Computed values

## ordered ScSbSe1.5S0.5Te, 2D sheet
PBE results
remark: doubtful
electron affinity: 4.66 eV

## In3NPAs (space group P3m1), (11-20) surface, 8.1 Å film
PBE results
calculated band gap: 0.56 eV

## (010)-oriented monoclinic MgMnS2 surface (space group Cm), 5.5 Å film
HSE06 results
remark: not the ground state
largest spin moment on one atom: 4.504 μB

## rhombohedral ordered In0.5Ga0.5P0.25As0.75 (space group R3m)
r2SCAN results
lattice constant a: 4.129 Å
lattice constant c: 40.55 Å

## InGaTe5 (space group I-4)
WC results
remark: doubtful
electron effective mass: 0.17 electron masses

## tetragonal ordered Ba0.5Sr0.5HfO3 (space group P4/mmm)
PBEsol results
volume: 14.0 Å³ per atom

## trigonal PdNiP (space group P31m), neutral nickel on the palladium site, 27-atom cell
LAK results
density of states within about 0.4 eV of the Fermi level: 0.497 states/eV per atom

## (0001)-oriented trigonal Te surface, 9.9 Å film
PBEsol+D3 results
work function: 4.55 eV
measured: Te (hexagonal, P3121): work function = 4.95 eV

## rhombohedral ordered In0.2Ga0.8As (space group R3m), gallium-site magnesium (site 1 of 4), 1 in 16
SevenNet-l3i5 (machine-learned potential) results
substitution energy: -0.30 eV

## monoclinic ordered ZnGa0.5Al1.5O4 (space group Cm), neutral zinc vacancy (site 2 of 2), 28-atom cell, from the pure elements
SevenNet-0 (machine-learned potential) results
formation energy: 5.23 eV

## tetragonal CaMgHf2P4 (space group P4/mmm), neutral native calcium interstitial, 32-atom cell
PBE results
largest shift of a host atom: 2.184 Å

## trigonal NbSeTe (space group P-3m1), 2D sheet, 3 layers
PBE+D3(BJ) results
cleavage energy: 0.62 J/m²

## hexagonal NbWTe4 (space group P-6m2), neutral native tungsten interstitial, 24-atom cell, from the pure elements
LDA results
remark: doubtful: it includes the strain energy of another functional's geometry
formation energy: 2.06 eV

## Pb3S2Se (space group P-3m1)
PW91 results
remark: doubtful
electron effective mass: 0.14 electron masses

## trigonal HfZr2CN2 (space group P3m1), neutral hafnium on the zirconium site (next to 6 N), 24-atom cell
PBEsol results
density of states within about 0.4 eV of the Fermi level: 0.294 states/eV per atom

## cubic In3Sn (space group Fm-3m)
PBE results
formation energy: 0.01 eV per atom

## MnCr2O4 (space group I41md), neutral Cr-on-Mn antisite, 28-atom cell
PBEsol results
net spin moment of the cell: 1.001 μB
largest spin moment on one atom: 4.211 μB

## NiCu4, slab cut parallel to the (001) plane, about 11 Å thick ({311} on the underlying cubic axes), with Al for the outermost Cu
PBEsol results
density of states within about 0.2 eV of the Fermi level: 0.448 states/eV per atom

## Cr3B4 (space group Immm), (100) surface, 7.3 Å film
PBE results
remark: doubtful
surface energy: 3.61 J/m²

## C15 TiCo2, titanium-site vanadium, 1 in 8
PBEsol results
remark: doubtful
net spin moment of the cell: 0.980 μB

## InScAlN3 (space group P3m1), Zn substituting for Al, 1 in 4
r2SCAN results
net spin moment of the cell: 0.999 μB
largest spin moment on one atom: 0.141 μB

## orthorhombic CrO3 (space group Ama2), oxygen-site fluorine (site 3 of 3), 1 in 24
rVV10 results
substitution energy: -0.06 eV

## Ge3AsP2, sheet
revPBE results
remark: doubtful
electron affinity: 3.82 eV

## AgAlCl4 (space group C2/m)
PET-OMat-S+D3(BJ) (machine-learned potential) results
lowest optical phonon at the zone centre (negative if imaginary): 45.24 cm⁻¹